We ran r²SCAN+rVV10 on H2 adsorbed on a full inhibitor layer of methanethiol (bound by MeSH + OH* → CH3S* + H2O; 4.5 per nm²) on amorphous Al2O3 with 7.2 OH per nm² (1.11 nm² cell) (remark: one patch of a glass that a learned potential made; the slab has a lower form) and found that its d(H_ads–S_surf), shortest is 2.99 angstrom and its Bader net charge of the adsorbate is -0.01 e.

When H2O adsorbed on a full inhibitor layer of hexanethiol (bound by HexSH → C6H13S* + ½ H2; 5.7 per nm²) on clean Ru(0001) (1.57 nm² cell) is calculated with r²SCAN+rVV10, the d(H_ads–S_surf), shortest is 2.63 angstrom and the Bader net charge of the adsorbate is -0.06 e.